{"compound": "α-cristobalite SiO2(101) surface with a single-silanol density of 4.9 nm⁻²", "system": "reaction O-Hf(NEtMe)(OH)2* + H2O → O-Hf(OH)3* + HNEtMe (co-reactant's ligand exchange; following O-H* + Hf(NEtMe)4 → O-Hf(NEtMe)3* + HNEtMe and then O-Hf(NEtMe)3* + H2O → O-Hf(NEtMe)2(OH)* + HNEtMe and then O-Hf(NEtMe)2(OH)* + H2O → O-Hf(NEtMe)(OH)2* + HNEtMe; the grafted Hf is bonded to one O and one OH of the surface), 1.63 nm² surface cell", "method": "r2SCAN+rVV10", "new Hf-O bond length in the product [Å]": 1.91}